First-principles data

HSE run on barium tin oxide Ba4Sn3O10 (I4/mmm, tetragonal), Sb replacing Sn (Sb_Sn), Wyckoff 4e, x = 0, y = 0, z = 0.14 finished: (1+/0) thermodynamic transition level above the valence band edge = 3.11 eV, (1+/0) thermodynamic transition level below the conduction band edge = 0.01 eV
r²SCAN run on sinoite (Si2N2O), vacant Si site (Va_Si) (remark: v_Si(-3) may not be converged; v_Si(-4) may not be converged; v_Si can rearrange into a lower defect) finished: (3-/4-) thermodynamic transition level above the valence band edge = 3.93 eV